Simulation summary

r2SCAN+rVV10 gives Pca2₁ HfO2 ((011) film at +3% biaxial strain, uniform polarization reversal with oxygen crossing the cation planes, through Pbcm) a mean travel of the anions relative to the cations of 0.773 Å and an effective charge of an anion over its travel of -2.07 e. r2SCAN+rVV10 gives Bi-substituted polar orthorhombic ZrO2 with Bi on 6.25% of cation sites and 1.56% of the O sites vacant to compensate it (stress-free, one quasi-random Zr30Bi2O63 cell, uniform polarization reversal with oxygen crossing the cation planes, through Pbcm) a mean travel of the anions relative to the cations of 0.704 Å and an effective charge of an anion over its travel of -2.05 e. r2SCAN+rVV10 predicts that polar orthorhombic ZrO2 (space group 29) with a cation-site Sn fraction of 12.5% (stress-free, one quasi-random Zr28Sn4O64 cell, uniform polarization reversal through the tetragonal structure) has a mean travel of the anions relative to the cations of 0.537 Å and an effective charge of an anion over its travel of -1.94 e. r2SCAN+rVV10 predicts that Ba-substituted polar orthorhombic HfO2 with Ba on 3.12% of cation sites and 1.56% of the O sites vacant to compensate it (stress-free, one quasi-random Hf31BaO63 cell, uniform polarization reversal through the tetragonal structure) has a mean travel of the anions relative to the cations of 0.529 Å and an effective charge of an anion over its travel of -1.95 e. r2SCAN+rVV10 gives polar orthorhombic (Pca21) ZrO2 with 12.5% Ce on the cation sites, the dopants filling adjacent cation planes in turn, normal to the a axis (stress-free, Zr28Ce4O64 cell, uniform polarization reversal with the polar and spacer layers swapping roles) a mean travel of the anions relative to the cations of 0.560 Å and an effective charge of an anion over its travel of -1.95 e. r2SCAN+rVV10 gives polar orthorhombic HfO2 (space group 29) with a cation-site Ti fraction of 6.25% ((111) film at +2% biaxial strain, one quasi-random Hf30Ti2O64 cell, uniform polarization reversal through the tetragonal structure) (remark: the tetragonal structure is distorted) a mean travel of the anions relative to the cations of 0.511 Å and an effective charge of an anion over its travel of -1.93 e. r2SCAN+rVV10 gives polar orthorhombic (Pca21) HfO2 with Ca on 3.12% of the cation sites and compensating vacancies on 1.56% of the O sites ((111) film at -2% biaxial strain, one quasi-random Hf31CaO63 cell, uniform polarization reversal through the tetragonal structure) (remark: the tetragonal structure is no minimum here, so the path may pass by others) a mean travel of the anions relative to the cations of 0.557 Å and an effective charge of an anion over its travel of -1.96 e. r2SCAN+rVV10 gives polar orthorhombic (Pca21) HfO2 with Ce on 6.25% of the cation sites ((111) film at -2% biaxial strain, one quasi-random Hf30Ce2O64 cell, uniform polarization reversal through the tetragonal structure) (remark: the tetragonal structure is distorted) a mean travel of the anions relative to the cations of 0.585 Å and an effective charge of an anion over its travel of -1.95 e. r2SCAN+rVV10 predicts that Pca2₁ Hf0.5Zr0.5O2 ((111) film at +2% biaxial strain, one quasi-random Hf16Zr16O64 cell, uniform polarization reversal with the polar and spacer layers swapping roles) has a mean travel of the anions relative to the cations of 0.532 Å and an effective charge of an anion over its travel of -1.95 e. r2SCAN+rVV10 predicts that Mg-substituted polar orthorhombic ZrO2 with Mg on 3.12% of cation sites and 1.56% of the O sites vacant to compensate it ((111) film at -3% biaxial strain, one quasi-random Zr31MgO63 cell, uniform polarization reversal with the polar and spacer layers swapping roles) has a mean travel of the anions relative to the cations of 0.561 Å and an effective charge of an anion over its travel of -1.98 e. r2SCAN+rVV10 predicts that Y-substituted polar orthorhombic ZrO2 with Y on 6.25% of cation sites and 1.56% of the O sites vacant to compensate it ((001) film at +1% biaxial strain, one quasi-random Zr30Y2O63 cell, uniform polarization reversal with the polar and spacer layers swapping roles) has a mean travel of the anions relative to the cations of 0.506 Å and an effective charge of an anion over its travel of -1.93 e. r2SCAN+rVV10 gives wurtzite AlN doped with In (16.7% of all cation sites), with the dopants restricted to alternating c-planes (stress-free, Al40In8N48 cell, uniform polarization reversal through the layered hexagonal structure) a mean travel of the anions relative to the cations of 1.233 Å and an effective charge of an anion over its travel of -2.97 e. r2SCAN+rVV10 predicts that polar orthorhombic (Pca21) ZrO2 with Ca on 3.12% of the cation sites and compensating vacancies on 1.56% of the O sites ((111) film at -1% biaxial strain, one quasi-random Zr31CaO63 cell, uniform polarization reversal through the tetragonal structure) has a mean travel of the anions relative to the cations of 0.545 Å and an effective charge of an anion over its travel of -1.98 e. r2SCAN+rVV10 predicts that wurtzite-structure GaN containing 33.3 at.% zinc and 16.7 at.% niobium relative to total cations (stress-free, one quasi-random Ga24Zn16Nb8N48 cell, uniform polarization reversal through the layered hexagonal structure) has a mean travel of the anions relative to the cations of 1.215 Å and an effective charge of an anion over its travel of -3.01 e. r2SCAN+rVV10 predicts that wurtzite-type GaN substituted with beryllium on 6.25% of the cation sites and compensating nitrogen vacancies on 2.08% of the nitrogen sites (stress-free, one quasi-random Ga45Be3N47 cell, uniform polarization reversal through the layered hexagonal structure) has a mean travel of the anions relative to the cations of 1.272 Å and an effective charge of an anion over its travel of -2.98 e. r2SCAN+rVV10 gives erbium-doped wurtzite AlN (16.7% of cation sites) (stress-free, one quasi-random Al40Er8N48 cell, uniform polarization reversal through the layered hexagonal structure) a mean travel of the anions relative to the cations of 1.149 Å and an effective charge of an anion over its travel of -2.99 e. r2SCAN+rVV10 predicts that polar orthorhombic ZrO2 (space group 29) with a cation-site Ge fraction of 6.25% ((111) film at -2% biaxial strain, one quasi-random Zr30Ge2O64 cell, uniform polarization reversal through the tetragonal structure) has a mean travel of the anions relative to the cations of 0.481 Å and an effective charge of an anion over its travel of -1.95 e. r2SCAN+rVV10 gives polar orthorhombic (Pca21) Hf0.25Zr0.75O2 with uncompensated vacancies on 4.69% of the O sites (stress-free, one quasi-random Zr24Hf8O61 cell, uniform polarization reversal with oxygen crossing the cation planes, through Pbcm) a mean travel of the anions relative to the cations of 0.692 Å and an effective charge of an anion over its travel of -2.03 e. r2SCAN+rVV10 predicts that wurtzite-structure GaN containing 25 at.% zinc and 25 at.% hafnium relative to total cations (stress-free, one quasi-random Ga24Zn12Hf12N48 cell, uniform polarization reversal through the layered hexagonal structure) has a mean travel of the anions relative to the cations of 1.191 Å and an effective charge of an anion over its travel of -2.98 e. r2SCAN+rVV10 predicts that polar orthorhombic ZrO2 (space group 29) with a cation-site Ti fraction of 6.25% ((001) film at -2% biaxial strain, one quasi-random Zr30Ti2O64 cell, uniform polarization reversal through the tetragonal structure) has a mean travel of the anions relative to the cations of 0.612 Å and an effective charge of an anion over its travel of -2.05 e. r2SCAN+rVV10 gives polar orthorhombic (Pca21) Hf0.5Zr0.5O2 with La on 3.12% of the cation sites, Y on 3.12% of the cation sites and compensating vacancies on 1.56% of the O sites (stress-free, one quasi-random Hf15Zr15LaYO63 cell, uniform polarization reversal with oxygen crossing the cation planes, through Pbcm) a mean travel of the anions relative to the cations of 0.697 Å and an effective charge of an anion over its travel of -2.03 e. r2SCAN+rVV10 predicts that Lu/Ta co-substituted Pca2₁ Hf0.5Zr0.5O2 (Lu on 6.25% of cation sites, Ta on 6.25% of cation sites) (stress-free, one quasi-random Hf14Zr14Lu2Ta2O64 cell, uniform polarization reversal with oxygen crossing the cation planes, through Pbcm) has a mean travel of the anions relative to the cations of 0.693 Å and an effective charge of an anion over its travel of -2.03 e. r2SCAN+rVV10 gives polar orthorhombic ZrO2 (Pca21) with clustered Ge dopants on 12.5% of the cation sites (stress-free, Zr28Ge4O64 cell, uniform polarization reversal with oxygen crossing the cation planes, through Pbcm) a mean travel of the anions relative to the cations of 0.861 Å and an effective charge of an anion over its travel of -2.04 e. r2SCAN+rVV10 gives oxygen-deficient ferroelectric o-phase Hf0.5Zr0.5O2 (Pca2_1), uncompensated, O-site vacancy fraction 3.12% (stress-free, one quasi-random Hf16Zr16O62 cell, uniform polarization reversal through the tetragonal structure) a mean travel of the anions relative to the cations of 0.611 Å and an effective charge of an anion over its travel of -1.96 e.